boundary diffusion of Mg along the Σ5 (001) TGB in face-centered cubic Al | RPBE (remark: the same calculation in r2SCAN missed its lab check) | migration barrier of the pair of substitutional Mg and a vacancy on Al sites (along [310]) 0.47 eV | migration barrier of the pair of substitutional Mg and a vacancy on Al sites (along [-130]) 0.50 eV | migration barrier of the Mg interstitial or interstitialcy (along [310]) 0.68 eV | migration barrier of the Mg interstitial or interstitialcy (along [-130]) 0.68 eV